Calculated properties

gas-phase dissociative ionization e⁻ + InMe2(OtBu) → InMe(OtBu) + CH3⁺ + 2 e⁻; ωB97M-V//ωB97X-D3(BJ) (remark: not checked against measurements); thermochemical threshold at 0 K: 12.41 eV
hcp Ru Σ7 (21$\bar{3}$0)[0001] symmetric tilt GB with Mn at the boundary, taking the place of ruthenium atoms, 1.64 solute atoms per square nanometre; PBEsol; μ(Mn solute): 3.40 Bohr magnetons
two-atom system of uncharged Si and Cd in free space, b = 0 trajectory on the lowest electronic state found, as a function of relative translational energy; scalar-relativistic Hartree-Fock (remark: not checked against measurements); closest-approach distance at 1000 eV: 0.540 Å; closest-approach distance at 3000 eV: 0.3669 Å
Al [Fm$\bar{3}$m], random distribution of interstitial nitrogen, 5.8 defects per 100 lattice sites, static lattice, directionally averaged; r²SCAN + Kubo-Greenwood on PBEsol geometries (remark: not checked against measurements); residual (zero-temperature) resistivity: 21.2 μΩ·cm; residual resistivity per unit defect concentration: 3.7 μΩ cm per % of sites
amorphous In-Ga-Zn oxide (In:Ga:Zn = 3:1:2), O atom (bonded to 2 In and 1 Zn at 2.05 to 2.20 Å), defect-free, quenched sample 2; LAK on r²SCAN geometries (remark: such values missed their lab check; a learned potential made the glass); C_Q (e²qQ/h) of ¹⁷O: 3.03 MHz
gas-phase dissociative electron attachment e⁻ + GeMe2(SiH3) → GeMe(SiH3)⁻ + CH3; ωB97M-V//ωB97X-D3(BJ) (remark: not checked against measurements); thermochemical threshold at 0 K: 0.95 eV
a-In–Ga–Zn–O with cation ratio In:Ga:Zn = 1:1:2, O atom (bonded to 1 In and 3 Zn; 3.00 Å from the defect) at interstitial H (charge -1; as H on metal; nearest metals In at 1.8 Å, In at 1.9 Å, Zn at 2.2 Å, Zn at 2.9 Å and Zn at 3.2 Å); LAK on r²SCAN geometries (remark: such values missed their lab check; a learned potential made the glass; usually not the lowest form at this charge; includes a lasting rearrangement of the glass; the sign means little, as η is near 1); C_Q (e²qQ/h) of ¹⁷O: 1.76 MHz
two-atom system of uncharged Li and Tc in free space, energies in the center-of-mass system, classical scattering by the repulsive branch of the lowest state identified; scalar-relativistic CCSD(T) (remark: not checked against measurements); MTCS at 100 eV: 1.92 Å²; MTCS at 300 eV: 1.01 Å²; MTCS at 1000 eV: 0.443 Å²; MTCS at 3000 eV: 0.170 Å²
the gas-phase silylation Ru(MeCp)2 + SiH4 → Ru(MeCp)(SiH3) + MeCpH, MeCpH: 1-methylcyclopentadiene; PBE0-D3(BJ)//ωB97X-D3(BJ) (remark: not checked against measurements); singlet TS enthalpy at 298 K with respect to the isolated reactants (step 1 of 2): 139.9 kJ/mol
As vacancy close to the interface between Al$_{2}$O$_{3}$ and the cation-terminated (001) surface of In$_{0.5}$Ga$_{0.5}$As, (2 Ga, 2 In)-coordinated site in In$_{0.5}$Ga$_{0.5}$As, d = 7.9 Å from interface 2, lower cation-terminated (001) face in contact with Al$_{2}$O$_{3}$; HSE06 (remark: one site in one model; one charge is only metastable; this method missed its lab check); thermodynamic transition level ε(+3/+1) relative to the valence band maximum of amorphous Al$_{2}$O$_{3}$: 1.57 eV; thermodynamic transition level (+3/+1), energy below the conduction band minimum of amorphous Al$_{2}$O$_{3}$: 3.86 eV; trap energy E$_{T}$ − E$_{V}$ for the +2/+1 transition, with respect to the In$_{0.5}$Ga$_{0.5}$As valence band: -0.60 eV; depth of the (+2/+1) level below the In$_{0.5}$Ga$_{0.5}$As conduction band minimum: 1.11 eV; thermodynamic transition level ε(+2/+1) relative to the valence band maximum of amorphous Al$_{2}$O$_{3}$: 1.29 eV; thermodynamic transition level (+2/+1), energy below the conduction band minimum of amorphous Al$_{2}$O$_{3}$: 4.15 eV
the gas-phase reaction Ti(NMe2)3(O2CH) → TiH(NMe2)3 + CO2; PBE0-D3(BJ) (remark: not checked against measurements); one-step enthalpy of the transition state relative to the reactants at 298 K: 167.7 kJ/mol; activation entropy ΔS‡ at T = 298 K and p = 1 bar for a single step: 3 J/(mol K)
wurtzite GaN containing 2.08 at.% boron relative to total cations, zero pressure, one Ga$_{47}$BN$_{48}$ SQS; PBEsol (remark: not checked against measurements); open-circuit LA velocity along c, v$_{L}$^D: 8.02 km/s
an isolated pair of neutral O and Nb atoms, lowest electronic state found, head-on collision, by centre-of-mass energy; scalar-relativistic Hartree-Fock (remark: not checked against measurements); closest-approach distance at 1000 eV: 0.4357 Å; closest-approach distance at 3000 eV: 0.2839 Å
AlMo$_{3}$ [Pm$\bar{3}$n], free-standing [111] NW (diameter 0.6 nm), 16 atoms/cell, cell formula Al$_{4}$Mo$_{12}$, 300 K, I ∥ wire axis; PBEsol on rescaled r²SCAN geometries (remark: not checked against measurements; functionals differ widely on its moments; its moments gain little, and may vanish with more k-points); G$_{ball}$ (ΔE$_{F}$ = -0.2 eV): 0.946 G₀; G$_{ball}$ (ΔE$_{F}$ = -0.1 eV): 0.958 G₀; G$_{ball}$ (ΔE$_{F}$ = +0.1 eV): 0.792 G₀; G$_{ball}$ (ΔE$_{F}$ = +0.2 eV): 1.04 G₀
GaN, Se$_\text{N}$ center, defects of charge +1 at 1 × 10²⁰ cm⁻³, no scattering by free electrons or holes; r²SCAN + T-matrix and Boltzmann transport (remark: this method missed its lab check on dopants that give free carriers; the defect's scattering is probably a little low); mean phonon relaxation rate due to defect scattering at 1 THz: 0.073 ns⁻¹; mean phonon relaxation rate due to defect scattering at 1.5 THz: 0.47 ns⁻¹; mean phonon relaxation rate due to defect scattering at 2 THz: 2.2 ns⁻¹; mean phonon relaxation rate due to defect scattering at 3 THz: 70 ns⁻¹; mean phonon relaxation rate due to defect scattering at 4 THz: 77 ns⁻¹; mean phonon relaxation rate due to defect scattering at 6 THz: 54 ns⁻¹
Si(110), with one H on each top Si atom, then modified (added H: 4.8 per nm²), recoil ejection of SiH3 from the surface, one run with SiH$_{3}$ recoiling as a unit at an initial 4.104 eV along the outward normal, bound to the surface by 1 Si–Si bond, its Si starting 0.97 Å below the uppermost atom, 1.25 nm² supercell at 0 K; r²SCAN molecular dynamics; magnetic moment summed over the atomic spheres of the SiH$_{3}$ at 11.73 fs: 0.00 Bohr magnetons; magnetic moment summed over the atomic spheres of the SiH$_{3}$ at 21.92 fs: 0.00 Bohr magnetons; magnetic moment summed over the atomic spheres of the SiH$_{3}$ at 37.24 fs: 0.00 Bohr magnetons; magnetic moment summed over the atomic spheres of the SiH$_{3}$ at 55.31 fs: 0.00 Bohr magnetons; magnetic moment summed over the atomic spheres of the SiH$_{3}$ at 79.51 fs: 0.25 Bohr magnetons